When SrCo2Sn2 in I4/mmm is calculated with r²SCAN, the lowest zone-centre optic mode frequency (negative when imaginary) is 89.80 cm⁻¹. When In4AsBi3 in P-43m (on the lattice of Ga4AsBi3) is calculated with HSE06, the lowest zone-centre optic mode frequency (negative when imaginary) is -34.94 cm⁻¹. When KCsLiVTe4 in I-4 is calculated with r²SCAN, the lowest zone-centre optic mode frequency (negative when imaginary) is 22.66 cm⁻¹. When Sc2HfIr2 in P-3m1 is calculated with HSE12s, the lowest zone-centre optic mode frequency (negative when imaginary) is 125.2 cm⁻¹. When Hg3Zn2Se2Te3 in Imm2 is calculated with SevenNet-0 (machine-learned potential), the lowest zone-centre optic mode frequency (negative when imaginary) is 11.98 cm⁻¹. We ran LDA on ZrNb3C4 in Pm-3m and found that its lowest zone-centre optic mode frequency (negative when imaginary) is 211.4 cm⁻¹. When cassiterite (tin dioxide) (+3.6% biaxial strain in the (110) plane) is calculated with PBEsol, the lowest zone-centre optic mode frequency (negative when imaginary) is 127.4 cm⁻¹, the mean phonon thermal conductivity κ_ph at a temperature of 300 K is 21.80 W m⁻¹ K⁻¹, the basal-plane (⊥ c) lattice thermal conductivity at T = 300 K is 19.29 W m⁻¹ K⁻¹, the phonon thermal conductivity along the c-axis at 300 K is 26.82 W m⁻¹ K⁻¹ and the orientation-averaged phonon thermal conductivity at 300 K for isotopically pure material is 22.52 W m⁻¹ K⁻¹. As measured, unstrained SnO2 (P42/mnm) has a thermal conductivity of 0.295 W/(cm K) (ceramic, 338.2 K, 98 wt% SnO2, bulk density 6.5 g/cm3). As measured, unstrained SnO2 (rutile, P42/mnm) has a thermal conductivity of 55 W/(m K) (in the basal plane). As measured, unstrained SnO2 (tetragonal, P42/mnm) has a thermal conductivity of 51.4 W/(m K) (single crystal, along c, 298 K, laser flash). When Ga2AsSb in P3m1 (at 8 GPa) is calculated with PET-OMAD-S (machine-learned potential), the lowest zone-centre optic mode frequency (negative when imaginary) is 23.42 cm⁻¹. We ran PET-OMAD-S (machine-learned potential) on MgCoGe in P4/nmm (-0.75% biaxial strain in the (001) plane) and found that its lowest zone-centre optic mode frequency (negative when imaginary) is 139.4 cm⁻¹. When Ir4Ni2AlIn5 in I4/mmm is calculated with r²SCAN, the lowest zone-centre optic mode frequency (negative when imaginary) is 67.46 cm⁻¹. We ran PBEsol on BaRh2O6 in P-31m and found that its lowest zone-centre optic mode frequency (negative when imaginary) is 88.61 cm⁻¹. We ran AM05 on MgZnSi in F-43m (on the lattice of MgZnGa) and found that its lowest zone-centre optic mode frequency (negative when imaginary) is 215.5 cm⁻¹.